We ran DFT (r2SCAN) on Rh5IrZn6 (Cmmm, no. 65) and found that its R(450 nm) is 49 %, its R(550 nm) is 45 %, its R(633 nm) is 45 % and its R(650 nm) is 47 %.
We ran r²SCAN+rVV10 on C20H34N2NiO10 (P-1, no. 2) and found that its minimum H–O interatomic distance is 0.98 Å, its minimum H–C interatomic distance is 1.08 Å, its minimum C–O interatomic distance is 1.26 Å, its dNN(C–C) is 1.39 Å, its minimum N–C interatomic distance is 1.48 Å and its minimum Ni–O interatomic distance is 2.07 Å.
We ran DFT (r2SCAN) on high-pressure cubic palladium difluoride and found that its ⟨V_Bader⟩(Pd) is 14.4 Å3 and its ⟨V_Bader⟩(F) is 11.7 Å3.
When Cs2Ce2PaSe6 (C2/m, no. 12) is calculated with r²SCAN+rVV10, the Ce spin moment magnitude (with SOC) is 1.00 μB, the Pa spin moment magnitude (with SOC) is 0.86 μB and the net spin magnetic moment including spin–orbit interaction is 2.91 μB per formula unit.
We ran DFT (r2SCAN) on LaEuCuS3 (Pnma) and found that its formation enthalpy is -1.97 eV per atom.
We ran DFT (r2SCAN) on ordered CaNi2Sn0.5Ge1.5 (P-4m2, no. 115) and found that its g(EF) is 0.51 per eV per atom.
When Ba2Zn3Sn5 (Ibam, no. 72) is calculated with DFT (r2SCAN), the density of states at the Fermi energy including spin-orbit interaction is 0.27 per eV per atom.
We ran r²SCAN+rVV10 on La8AsSe4S3 (R-3m, no. 166) and found that its imaginary part of the interband dielectric function at 0.5 eV is 62, its imaginary part of the interband dielectric function at 0.75 eV is 20, its imaginary part of the interband dielectric function at 1 eV is 8.1, its imaginary part of the interband dielectric function at 1.25 eV is 3.8, its imaginary part of the interband dielectric function at 1.5 eV is 2.4 and its imaginary part of the interband dielectric function at 2 eV is 1.8.
When Pt3InSb2 (Cmcm) is calculated with DFT (r2SCAN), the minimum Pt–Sb interatomic distance is 2.73 Å and the minimum Pt–In interatomic distance is 2.79 Å.
We ran DFT (r2SCAN) on Nb5Co (Cmmm, no. 65) and found that its g(EF) is 0.89 per eV per atom.
When Y4SiS3 (Pm-3m, no. 221) is calculated with DFT (r2SCAN), the volume-specific absorption cross-section σ_abs/V of a small sphere in H₂O (400–700 nm) is 23 μm²/μm³ and the volume-specific absorption cross-section σ_abs/V of a small sphere in H₂O (700–1350 nm) is 17 μm²/μm³.
We ran r²SCAN+rVV10 on Cs3Sc3NpS8 (R-3m, no. 166) and found that its cell volume per atom is 27.5 Å3/atom.
When Ra2YbTaO6 (Fm-3m) is calculated with DFT (r2SCAN), the EFG tensor eigenvalue Vzz for O is 0.60 ×10²¹ V/m², the O-site field-gradient asymmetry parameter is 0.19, the O NQCC (absolute value) is 0.371 MHz and the highest nuclear quadrupole resonance frequency of oxygen is 0.111 MHz.
When C22H16O2 (Pc) is calculated with hybrid DFT (HSE06), the theoretical smallest direct band-gap energy Eg,dir is 3.07 eV and the theoretical E_gap with SO coupling is 2.97 eV.
When Tl3Ce3SnS8 (R-3m, no. 166) is calculated with hybrid DFT (HSE06), the theoretical smallest direct band-gap energy Eg,dir is 0.60 eV.
When Sr6MnIn(BO3)6 (P-1, no. 2) is calculated with r²SCAN+U, the second-order elastic constant C45 is 4.1 GPa, the second-order elastic constant C46 is 2.6 GPa and the second-order elastic constant C56 is 5.6 GPa.